DFT results

1. Ti3CN2 (Immm), (010) surface, 6.3 Å film: PBEsol average nearest-neighbor distance ⟨d_NN⟩ 2.058 Å, film thickness (nucleus to nucleus) 4.351 Å, shortest interatomic contact 2.000 Å
2. GeSiO4 (Pmn21), (100) surface, 5.6 Å film: PBEsol average nearest-neighbor distance ⟨d_NN⟩ 1.716 Å, film thickness (nucleus to nucleus) 5.903 Å, shortest interatomic contact 1.671 Å
3. (100)-oriented Sc3Al2N5 surface (C2/m), thickness t = 6.9 Å: PBE average nearest-neighbor distance ⟨d_NN⟩ 1.997 Å, film thickness (nucleus to nucleus) 6.303 Å, shortest interatomic contact 1.863 Å
4. geikielite (magnesium titanate), (0001) slab, thickness t = 13.9 Å: r2SCAN average nearest-neighbor distance ⟨d_NN⟩ 1.891 Å, film thickness (nucleus to nucleus) 12.04 Å, shortest interatomic contact 1.840 Å
5. aluminum arsenide (AlAs), (001)-oriented film, t ≈ 8 Å, outermost Al atoms replaced with B: PBEsol average nearest-neighbor distance ⟨d_NN⟩ 2.303 Å, separation of the outermost nuclei along the surface normal 4.954 Å, shortest interatomic distance between a substituted site and the remainder of the film 2.128 Å
6. (110)-oriented HfTiN2 surface (P4/mmm), thickness t = 4.4 Å: PBEsol average nearest-neighbor distance ⟨d_NN⟩ 2.102 Å, film thickness (nucleus to nucleus) 2.312 Å, shortest interatomic contact 2.086 Å
7. (101)-oriented Cu2GeSe4 surface (I-42m), thickness t = 14.3 Å: PBEsol average nearest-neighbor distance ⟨d_NN⟩ 2.327 Å, film thickness (nucleus to nucleus) 13.29 Å, shortest interatomic contact 2.260 Å
8. (001)-oriented body-centered cubic potassium surface, thickness t = 10.4 Å: PBEsol (remark: doubtful) average nearest-neighbor distance ⟨d_NN⟩ 4.520 Å, shortest interatomic contact 4.499 Å
9. RuRhAl2, (110)-oriented film, t ≈ 10 Å, outermost Al atoms replaced with Ge: PBEsol average nearest-neighbor distance ⟨d_NN⟩ 2.550 Å, separation of the outermost nuclei along the surface normal 8.506 Å, shortest interatomic distance between a substituted site and the remainder of the film 2.562 Å
10. (10-10)-oriented RhCo surface (R-3m), thickness t = 5.3 Å: PBE average nearest-neighbor distance ⟨d_NN⟩ 2.501 Å, film thickness (nucleus to nucleus) 4.502 Å, shortest interatomic contact 2.438 Å
11. 1T'-molybdenum ditelluride, two-dimensional crystal, 2L: PBE+D3(BJ) average nearest-neighbor distance ⟨d_NN⟩ 2.732 Å, separation of the outermost nuclei along the surface normal 10.88 Å, mean interlayer distance 6.755 Å
12. (001)-oriented rutile titanium dioxide surface (P4_2/mnm), thickness t = 4.5 Å: PBE average nearest-neighbor distance ⟨d_NN⟩ 1.877 Å, film thickness (nucleus to nucleus) 2.880 Å, shortest interatomic contact 1.859 Å
13. ThNi, (100) film, about 14 Å thick, with La for the outermost Th: PBEsol average nearest-neighbor distance ⟨d_NN⟩ 2.696 Å, separation of the outermost nuclei along the surface normal 12.79 Å, shortest interatomic distance between a substituted site and the remainder of the film 2.736 Å
14. FeCo2, (0001)-oriented film, t_film ≈ 12 Å, surface ∥ parent {111}_cubic, outermost Co → Pd: PBE (remark: doubtful) average nearest-neighbor distance ⟨d_NN⟩ 2.496 Å
15. (11-20)-oriented CuPt-ordered InGaSb2 surface, thickness t = 8.9 Å: PBEsol average nearest-neighbor distance ⟨d_NN⟩ 2.689 Å, film thickness (nucleus to nucleus) 7.647 Å, shortest interatomic contact 2.638 Å
16. CSi7 (P3m1), (11-20) surface, 7.3 Å film: PBEsol average nearest-neighbor distance ⟨d_NN⟩ 2.148 Å, film thickness (nucleus to nucleus) 6.423 Å, shortest interatomic contact 1.802 Å